Calculated properties

rutile (titanium(IV) oxide), neutral interstitial C atom (C(i)), supercell of 24 atoms, under oxygen-rich conditions / LAK (remark: doubtful: it includes the strain energy of another functional's geometry) / formation energy 6.5 eV